First-principles data

According to LDA, a 2D slab of Bi2InSbS2Te4 (Pm, #6) (2 layers) (remark: doubtful) has an electron affinity (EA) of 4.6 eV.